crystal, space group, case, method, remark, result
NH2NH adsorbed on Rh(111) precovered with 1.9 (EtCp) per nm², -, 1.57 nm² cell, rev-vdW-DF2, this method missed its lab check on clean surfaces; the clean surface's cell may differ in width, adsorption energy relative to that on the clean surface (positive = destabilized) 0.52 eV
amorphous SiO2 with 4.1 OH per nm², -, "C atom (in a molecule with no bond to the surface; bonded to H and 2 C; one of 5 alike) of intact adsorbed PhSH, coverage 0.69 per nm²", r²SCAN ΔSCF on r²SCAN+rVV10 geometries, "not checked against measurements; one small patch, and a learned potential made the glass; the surface is metastable, as it has a lower form", "core-level C 1s binding-energy shift (relative to C bonded to H and 2 C in gaseous PhSH, a mean over 5 such atoms) -0.64 eV; initial-state part of the C 1s shift (relative to C bonded to H and 2 C in gaseous PhSH, a mean over 5 such atoms) 0.12 eV; final-state (screening) part of the C 1s shift (relative to C bonded to H and 2 C in gaseous PhSH, a mean over 5 such atoms) -0.76 eV"
wurtzite AlN with Ca on 8.33% of the cation sites and Zr on 8.33% of the cation sites, -, "(0001) film at +2% biaxial strain, one quasi-random Al40Ca4Zr4N48 cell, uniform polarization reversal through the layered hexagonal structure", DFT (r2SCAN), the same calculation in r2SCAN+rVV10 missed its lab check; real films switch at far lower fields, "intrinsic coercive field from the maximum slope of the switching path, forward 23.9 MV/cm; intrinsic coercive field from the maximum slope of the switching path, backward 23.1 MV/cm"
m-hafnium oxide, -, "pair made of substitutional Si on the Hf site and substitutional Ta on the Hf site (Si_Hf–Ta_Hf), charge -1, atom: Si with 3 O at 1.75 to 1.81 Å, part of the defect", HSE06 ΔSCF on r²SCAN geometries, such values missed their lab check; the frozen core may make Si's shifts 10 to 20% too large, Si 2p core-level binding energy shift relative to substitutional Si on the Hf site in charge state 0 -3.32 eV
gaseous Cu(hfac)2, -, name: bis(hexafluoroacetylacetonato)copper, r²SCAN-D4//ωB97X-D3(BJ), not checked against measurements; the double hybrid and the other functionals disagree, vertical electron affinity 2.09 eV
Li interstitial in a-Ti38B25N37, -, "relaxed from the largest voids, mean over sites", DFT (r2SCAN), a learned potential made the glass, "net atomic charge of Li at its resting site from Bader analysis 0.87 e; V_B(Li), relaxed site 2.9 Å3; magnetic moment of Li at rest (not at a saddle point) 0 μ_B; nearest-neighbor distance of Li in the relaxed structure 1.99 Å"
non-crystalline In-Ga oxide of metal composition In:Ga = 1:2, -, "O atom (bonded to 2 In and 1 Ga; 2.78 Å from the defect) at an O vacancy with one H 2.7 Å away (charge -1; as H on metal; the missing O was bonded to 1 In and 2 Ga; the metals nearest to the vacant site are Ga at 0.8 Å, In at 2.3 Å, Ga at 2.8 Å, Ga at 3.2 Å and Ga at 3.5 Å)", DFT (r2SCAN), "not checked against measurements; a learned potential made the glass; metals trap two of the electrons, and in HSE06 such forms are almost never as stable as charge +1; without the cell's charged background, about 0.2 eV higher per unit of positive charge; with the core hole its sign may differ", initial-state O 1s binding energy relative to the average for oxygen in the defect-free film -0.35 eV; initial-state O 1s core-level binding energy shift relative to the same atom in the defect-free structure 0.27 eV
"SiH2I2 adsorbed on Cl-terminated Si(111), with one Cl on each top Si atom", -, "coverage 0.87 per nm², intact", r²SCAN+rVV10, -, minimum nonbonded I(ads)···Cl(surf) distance 3.94 Å; largest I-Si bond length change upon adsorption 0.003 Å; largest Si-H bond length change upon adsorption 0.001 Å
surface obtained by adding 5.3 Cl atoms per nm² to bare Ru(0001), -, "recoil ejection of RuCl from the surface, kick along the outward normal to the group fragment of 1 Ru and 1 Cl as a whole with ligands that it shared with its neighbours, which has 9 Ru-Ru and 2 Cl-Ru bonds to the surface and whose Ru lies 1.96 Å below the highest atom, 0.76 nm² cell at 0 K, one trajectory after a recoil of 9.321 eV", r²SCAN molecular dynamics, -, change in potential energy ΔU at t = 15.41 fs 1.32 eV; change in potential energy ΔU at t = 31.72 fs 2.67 eV; change in potential energy ΔU at t = 49.36 fs 3.83 eV; change in potential energy ΔU at t = 69.58 fs 5.15 eV; change in potential energy ΔU at t = 91.24 fs 5.99 eV; change in potential energy ΔU at t = 118.25 fs 6.97 eV
cubic yttrium oxide, "Ia-3, cubic", "substitutional Cu on the Y site (Cu_Y), on the Y site with 6 O neighbours at a mean 2.28 Å, net spin 1 μB at charge +1 and 2 μB at charge 0, in a metastable form at charge +1", DFT (r2SCAN), may be a broken-symmetry spin state; the host itself traps this carrier about as well; this method missed its lab check, (1+/0) charge transition level above the VBM 0.22 eV; donor ionization energy (1+/0) 4.46 eV
reaction CuI* + Al* → AlI* + Cu* on Al/Cu-terminated θ-CuAl2(101), -, -, harmonic transition-state theory on rev-vdW-DF2, this method missed its lab check on barriers, base-10 logarithm of the per-site forward rate constant in s⁻¹ at 200 °C and unit coverages 9.1; base-10 logarithm of the per-site forward rate constant in s⁻¹ at 300 °C and unit coverages 9.7; base-10 logarithm of the per-site forward rate constant in s⁻¹ at 400 °C and unit coverages 10.1; log10 of the reverse reaction rate per site in s⁻¹ at unit coverages and 300 °C 10.5
non-crystalline Ga-Zn oxide of metal composition Ga:Zn = 1:5, -, "Ga atom (bonded to 4 O; 3.51 Å from the defect) at interstitial H (charge -1; as H on metal; nearest metals Zn at 1.6 Å, Zn at 1.7 Å, Ga at 3.3 Å, Zn at 3.4 Å and Zn at 3.5 Å)", HSE06 on r²SCAN geometries, such values missed their lab check; a learned potential made the glass; usually not the lowest form at this charge; includes a lasting rearrangement of the glass, C_Q(⁷¹Ga) 14.6 MHz
non-crystalline In-Ga oxide of metal composition In:Ga = 1:1, -, "O atom (of a hydroxyl; neighbours Ga at 1.87 Å (which has 4 O), Ga at 1.88 Å (4 O); H at 1.014 Å; 1.01 Å from the defect) at interstitial H (charge +1; as a hydroxyl; nearest metals Ga at 2.3 Å, Ga at 2.4 Å, Ga at 2.7 Å, Ga at 2.8 Å and In at 2.9 Å)", r²SCAN with a full core hole, such values missed their lab check; a learned potential made the glass, "defect-induced shift of the same atom's O K-edge onset 2.46 eV; ΔE_centroid (O K-edge XAS, relative to the same atom without the defect) 1.31 eV"
theta-alumina, -, "pair made of substitutional F on the O site and substitutional F on the O site (F_O–F_O), charge -1, spin 1/2, on the O site with 3 Al at a mean 1.83 Å and the O site with 3 Al at a mean 1.79 Å, about C1 symmetry, nucleus: Al with 3 O at 1.79 to 1.85 Å and 1 Al at 2.46 Å, 2.46 Å from the atom with the most spin", DD-PBE0 on HSE06 geometries, the isotropic part lacks core polarization, ²⁷Al isotropic hyperfine coupling constant 266 MHz; ²⁷Al dipolar hyperfine coupling b (A_∥ = a_iso + 2b) 20.8 MHz
ZB gallium arsenide, -, "pair made of a Ga antisite on the As site and a Ga antisite on the As site (Ga_As–Ga_As), charge -1, spin 1/2, about C1 symmetry, nucleus: Ga with 3 As at 2.45 to 2.53 Å and 1 Ga at 2.54 Å, 2.54 Å from the atom with the most spin", hybrid DFT (HSE06), sensitive to the k-mesh, net spin within the atom's Voronoi cell 0.046 electrons; N_s↑ − N_s↓ in the atom's PAW sphere 0.007 electrons; p contribution to the site's PAW-sphere spin magnetisation 0.027 electrons; d-orbital spin population in the atom's PAW sphere 0.005 electrons
cobalt aluminide (CoAl), "Pm-3m, cubic", "(211) face, 16.1 Å slab, relaxed in the 1×1 cell, cut between atomic planes 1.15 Å apart, with Co and Al outermost on both sides, for the Co atom 1.12 Å below the outermost atom", DFT (r2SCAN), -, out-of-plane displacement Δz from the bulk site (positive outward) 0.02 Å; displacement parallel to the surface from the ideal bulk site 0.01 Å; Bader charge -1.76 e; d_min(Co-Al) 2.429 Å